{"compound": "Hf2InC MAX phase", "system": "r²SCAN geometry", "method": "LAK", "Sharvin conductance per unit area through the (0001) plane [×10¹⁵ S/m²]": 0.149, "Sharvin conductance per unit area through the (10-10) plane [×10¹⁵ S/m²]": 0.446, "Sharvin conductance per unit area through the (11-20) plane [×10¹⁵ S/m²]": 0.425, "Sharvin conductance per unit area through the (10-11) plane [×10¹⁵ S/m²]": 0.442}
{"compound": "intermetallic ScCu2", "space_group": "I4/mmm, No. 139", "system": "r²SCAN geometry", "method": "DFT-HSE06", "Sharvin conductance per unit area through the (001) plane [×10¹⁵ S/m²]": 0.472, "Sharvin conductance per unit area through the (100) plane [×10¹⁵ S/m²]": 0.517, "Sharvin conductance per unit area through the (110) plane [×10¹⁵ S/m²]": 0.561, "Sharvin conductance per unit area through the (101) plane [×10¹⁵ S/m²]": 0.526, "Sharvin conductance per unit area through the (111) plane [×10¹⁵ S/m²]": 0.556}
{"compound": "Ba2Cd3Bi4", "space_group": "Cmce", "system": "r2SCAN structure, axes a < c < b", "method": "DFT-PBEsol", "remark": "without dispersion, so weakly bound layers or chains may lie too far apart", "Sharvin conductance per unit area through the (001) plane [×10¹⁵ S/m²]": 0.154, "Sharvin conductance per unit area through the (100) plane [×10¹⁵ S/m²]": 0.294, "Sharvin conductance per unit area through the (010) plane [×10¹⁵ S/m²]": 0.103, "Sharvin conductance per unit area through the (110) plane [×10¹⁵ S/m²]": 0.277, "Sharvin conductance per unit area through the (101) plane [×10¹⁵ S/m²]": 0.261, "Sharvin conductance per unit area through the (011) plane [×10¹⁵ S/m²]": 0.147}
{"compound": "intermetallic SrNi4Sn2", "space_group": "I4/mcm, No. 140", "system": "r²SCAN geometry", "method": "r2SCAN + SOC", "Sharvin conductance per unit area through the (001) plane [×10¹⁵ S/m²]": 0.570, "Sharvin conductance per unit area through the (100) plane [×10¹⁵ S/m²]": 0.399, "Sharvin conductance per unit area through the (110) plane [×10¹⁵ S/m²]": 0.396, "Sharvin conductance per unit area through the (101) plane [×10¹⁵ S/m²]": 0.538, "Sharvin conductance per unit area through the (111) plane [×10¹⁵ S/m²]": 0.497}
{"compound": "D019 Al3Y", "space_group": "P6_3/mmc, No. 194", "method": "LAK", "remark": "not checked against measurements", "Sharvin conductance per unit area through the (0001) plane [×10¹⁵ S/m²]": 0.564, "Sharvin conductance per unit area through the (10-10) plane [×10¹⁵ S/m²]": 0.316, "Sharvin conductance per unit area through the (11-20) plane [×10¹⁵ S/m²]": 0.325, "Sharvin conductance per unit area through the (10-11) plane [×10¹⁵ S/m²]": 0.487, "direction-averaged specific Sharvin conductance [×10¹⁵ S/m²]": 0.421}
{"compound": "Ag", "space_group": "Fm-3m", "method": "r2SCAN + SOC", "remark": "not checked against measurements", "Sharvin conductance per unit area through the (001) plane [×10¹⁵ S/m²]": 0.856, "Sharvin conductance per unit area through the (110) plane [×10¹⁵ S/m²]": 0.907, "Sharvin conductance per unit area through the (111) plane [×10¹⁵ S/m²]": 0.865, "direction-averaged specific Sharvin conductance [×10¹⁵ S/m²]": 0.881}
{"compound": "beta-MgPd3", "method": "RPBE", "remark": "not checked against measurements", "Sharvin conductance per unit area through the (001) plane [×10¹⁵ S/m²]": 0.852, "Sharvin conductance per unit area through the (110) plane [×10¹⁵ S/m²]": 0.895, "Sharvin conductance per unit area through the (111) plane [×10¹⁵ S/m²]": 0.902, "direction-averaged specific Sharvin conductance [×10¹⁵ S/m²]": 0.884}
{"compound": "Rh3Te2 (rhodium telluride)", "space_group": "Cmcm, No. 63", "system": "geometry optimized at the r²SCAN level, axis convention a < c < b", "method": "DFT-r2SCAN", "Sharvin conductance per unit area through the (111) plane [×10¹⁵ S/m²]": 0.568}